Computed values

La₃Ir₇Cu₂ (C2/m), neutral antisite copper on the lanthanum sublattice (CuLa) (20-fold site), 36 atoms per supercell by GGA-PBEsol -> density of states within about 0.4 eV of the Fermi level 0.791 states/eV per atom
La4GeAs2 (I-42d), Si substituting for Ge, 1 in 4 by HSE06 -> density of states within about 0.4 eV of the Fermi level 0.722 states/eV per atom
ScPt5Pd2 (I4/mmm), neutral Pt-on-Pd antisite, 32-atom cell by HSE06 -> density of states within about 0.4 eV of the Fermi level 0.669 states/eV per atom
CrFe₄Rh (F-43m), gold-for-rhodium substitution (AuRh), site fraction 1/4 by vdW-DF-C09 (remark: doubtful) -> density of states within about 0.4 eV of the Fermi level 0.909 states/eV per atom, spin polarisation near the Fermi level -1.03 %, net spin moment of the cell 22.29 μB, largest spin moment on one atom 2.082 μB
CaCuO2 (Cmmm) by r2SCAN+rVV10 -> density of states within about 0.4 eV of the Fermi level 0.267 states/eV per atom
Ta₃MoZn₈ (P3m1), gallium-for-zinc substitution (GaZn) (site 1 of 4), site fraction 1/24 by r2SCAN+SOC -> density of states within about 0.4 eV of the Fermi level 0.337 states/eV per atom
Ti₂TaSi₄Ge₂ (C2) by r2SCAN+D3(BJ) -> density of states within about 0.4 eV of the Fermi level 0.293 states/eV per atom, energy of mixing from Ti2TaGe6 and Ti2TaSi6 in the C222 structure 17.16 meV/atom
RbMnP (P4/nmm), neutral missing manganese atom (VMn), 24 atoms per supercell by LDA (remark: doubtful: the run may have ended in a false, metastable or unconverged electronic or spin state) -> density of states within about 0.4 eV of the Fermi level 0.687 states/eV per atom, spin polarisation near the Fermi level -26.07 %, net spin moment of the cell 11.72 μB, largest spin moment on one atom 2.590 μB
Ca₄MgAg (P4/mmm), neutral native calcium interstitial (Caᵢ), 24 atoms per supercell by r²SCAN -> density of states within about 0.4 eV of the Fermi level 0.808 states/eV per atom
HfNbCS (P-6m2), tantalum-for-niobium substitution (TaNb), site fraction 1/8 by GGA-PBEsol -> density of states within about 0.4 eV of the Fermi level 0.338 states/eV per atom
CrB-type ScSi (Cmcm), bismuth-for-scandium substitution (BiSc), dopant: Bi, 7.14% by rMS-RPBEl -> density of states within about 0.4 eV of the Fermi level 0.490 states/eV per atom
Nb₂Al₃Pt₃ (Pmmn) by LDA -> density of states within about 0.4 eV of the Fermi level 0.665 states/eV per atom
Nb₃Ru₅B₂ (P4/mbm), neutral missing boron atom (VB), 40 atoms per supercell by HSE06 -> density of states within about 0.4 eV of the Fermi level 0.228 states/eV per atom
ordered Mg₀.₇₅Cd₀.₂₅Pt (Fmmm) by GGA-PBEsol -> density of states within about 0.4 eV of the Fermi level 0.246 states/eV per atom
Ni₆ZnSn (P-6m2), cobalt-for-nickel substitution (CoNi) (site 2 of 2), site fraction 1/18 by GGA-PBEsol -> density of states within about 0.4 eV of the Fermi level 1.094 states/eV per atom, spin polarisation near the Fermi level -25.55 %, largest spin moment on one atom 1.364 μB
PtAlO₄ (I4₁md) by LDA (VWN) -> density of states within about 0.4 eV of the Fermi level 0.445 states/eV per atom
rock-salt TaC (Fm-3m), yttrium-for-tantalum substitution (YTa), site fraction 1/16 by optPBE-vdW -> density of states within about 0.4 eV of the Fermi level 0.326 states/eV per atom
Pt₃TeSSe₄ (P3m1), neutral missing sulfur atom (VS), 36 atoms per supercell by r²SCAN -> density of states within about 0.4 eV of the Fermi level 0.244 states/eV per atom
TiMoN₂ (P6₃/mmc), niobium-for-molybdenum substitution (NbMo), site fraction 1/8 by r²SCAN -> density of states within about 0.4 eV of the Fermi level 0.424 states/eV per atom
Mo₁₀Si₅P (C2), neutral antisite molybdenum on the silicon sublattice (MoSi) (next to 10 Mo), 32 atoms per supercell by LDA -> density of states within about 0.4 eV of the Fermi level 0.685 states/eV per atom
Ta₄NbMo₂C₇ (Cm) by HSE06 -> density of states within about 0.4 eV of the Fermi level 0.319 states/eV per atom
Sc4GeS2 (P21/m), Al substituting for Ge, 1 in 4 by HSEsol -> density of states within about 0.4 eV of the Fermi level 0.456 states/eV per atom
Ta₂MoSe₄Te₂ (P3m1), neutral missing tantalum atom (VTa) (site 1 of 2), 36 atoms per supercell by r2SCAN+rVV10 (remark: doubtful: the cells may differ in a second way, such as a distortion that only some of them made, so their differences needn't come from the stated change) -> density of states within about 0.4 eV of the Fermi level 0.515 states/eV per atom
Fe6Co2PtNi (P4mm), Al substituting for Fe (next to 8 Fe), 16.7% Al by GGA-PBEsol -> density of states within about 0.4 eV of the Fermi level 0.856 states/eV per atom, spin polarisation near the Fermi level -46.71 %, net spin moment of the cell 16.55 μB, largest spin moment on one atom 2.834 μB